A substitutional C impurity at the Ge site (C_Ge) (site 2 of 2) in GeSi6 (#8) (1 in 6) was studied in SCAN (remark: doubtful: it includes the strain energy of another functional's geometry), where its energy of substitution equals 1.03 eV.
Within GGA-PBEsol, Cd substituting for In in InAl3O6 (R3) (1 in 4) is found to have an energy of substitution of 3.06 eV.